CaRu4P12 skutterudite by r2SCAN -> L* 69, CIELAB a* (+ red, − green) -1, color parameter b* -6, CIE 1976 a,b chroma 6
RhZn2 (Pnma, orthorhombic) by r2SCAN -> 4d-projected local density of states at the Fermi level per eV per rhodium atom 0.45, 3d-projected local density of states at the Fermi level per eV per zinc atom 0.011
K4V2O5S2 (C2/m, monoclinic) by r2SCAN -> V/N 20.8 Å³/atom
Y4CrOS6 (Pmn21, orthorhombic) by r2SCAN -> effective valence band density of states (300 K) 2.3e+20 per cm³, spacing between the uppermost valence band and the next one of like spin 0.00 eV, energy offset to the valence-band maximum of the other spin channel 0.05 eV